First-principles data

4H-SiC [P63mc], B on Si's site next to Ga on Si's site, 4H polytype, charge -1, spin 1/2, on the hexagonal site of Si and the hexagonal site of Si, about C1 symmetry, nucleus: Si with 4 C at 1.89 to 1.90 Å, 1.89 Å from the atom with the most spin | PBEsol on HSE06 geometries (remark: the isotropic part lacks core polarization) | isotropic ²⁹Si hyperfine coupling a: 13.0 MHz | axial ²⁹Si hyperfine coupling b (A∥ = a + 2b): -1.17 MHz